crystal; case; method; remark; ¹⁷O quadrupole coupling C_Q (eQV_zz/h) [MHz]
InGaZnO4 (amorphous, low density, 4.75 g/cm³); "O atom (bonded to 2 In and 2 Zn; 3.30 Å from the defect) at an O vacancy (charge +2; the missing O was bonded to 3 In and 1 Ga; nearest metals In at 2.0 Å, Ga at 2.2 Å, In at 2.4 Å, In at 2.8 Å and Zn at 3.5 Å)"; HSE06 on r2SCAN geometries; "such values missed their lab check; a learned potential made the glass; the sign means little, as η is near 1"; -2.56